LaPd3O4 (Pm-3n); r2SCAN; reflectance at 450 nm: 35 %; reflectance at 550 nm: 32 %; reflectance at 633 nm: 30 %; reflectance at 650 nm: 29 %
Zr$_3$Ni$_2$RhGa$_3$ (P$\bar{6}$2m); r2SCAN; reflectance at 450 nm: 52 %; reflectance at 550 nm: 55 %; reflectance at 633 nm: 50 %; reflectance at 650 nm: 49 %
MnNiRuGe (F$\bar{4}$3m); r2SCAN; reflectance at 450 nm: 48 %; reflectance at 550 nm: 50 %; reflectance at 633 nm: 50 %; reflectance at 650 nm: 50 %
NiAs (P$\bar{6}$m2); r2SCAN; reflectance at 450 nm: 42 %; reflectance at 550 nm: 57 %; reflectance at 633 nm: 63 %; reflectance at 650 nm: 64 %
HfZr2Pt (Imm2); r2SCAN; reflectance at 450 nm: 54 %; reflectance at 550 nm: 58 %; reflectance at 633 nm: 62 %; reflectance at 650 nm: 62 %
Mg$_2$ZnAl$_2$ (C2/c); r2SCAN; reflectance at 450 nm: 80 %; reflectance at 550 nm: 78 %; reflectance at 633 nm: 78 %; reflectance at 650 nm: 77 %
ScPd$_5$ (Cmmm); r2SCAN; reflectance at 450 nm: 60 %; reflectance at 550 nm: 53 %; reflectance at 633 nm: 52 %; reflectance at 650 nm: 54 %
BaAg3In2 (P6/mmm); r2SCAN; reflectance at 450 nm: 61 %; reflectance at 550 nm: 69 %; reflectance at 633 nm: 69 %; reflectance at 650 nm: 68 %
Y$_3$Bi$_2$Se (Immm); r2SCAN+rVV10; reflectance at 450 nm: 37 %; reflectance at 550 nm: 38 %; reflectance at 633 nm: 35 %; reflectance at 650 nm: 34 %
Y$_4$AsPTe$_2$ (P2/m); r2SCAN+rVV10; reflectance at 450 nm: 29 %; reflectance at 550 nm: 26 %; reflectance at 633 nm: 24 %; reflectance at 650 nm: 23 %
HfCo$_2$Cu (P4/mmm); r2SCAN; reflectance at 450 nm: 55 %; reflectance at 550 nm: 61 %; reflectance at 633 nm: 62 %; reflectance at 650 nm: 61 %
Ba2InReO6 (Fm-3m); r2SCAN; reflectance at 450 nm: 16 %; reflectance at 550 nm: 14 %; reflectance at 633 nm: 12 %; reflectance at 650 nm: 12 %